First-principles data

Calculations on a C_O center in alpha-Al2O3 (overall spin moment 2 μB when the defect charge is 0, 1 μB when it is -1) with HISS (remark: such values missed their lab check) yield a relaxation energy in charge state 0, from the equilibrium geometry of charge state -1 of 1.53 eV, a Huang–Rhys factor in charge state 0, starting from the geometry of charge state -1 of 22, an effective vibrational energy ħΩ of the charge 0 state along the 0/-1 configuration coordinate of 63 meV, a relaxation energy in charge state -1, from the equilibrium geometry of charge state 0 of 1.56 eV, a Huang–Rhys factor in charge state -1, starting from the geometry of charge state 0 of 21 and an effective vibrational energy ħΩ of the charge -1 state along the 0/-1 configuration coordinate of 65 meV.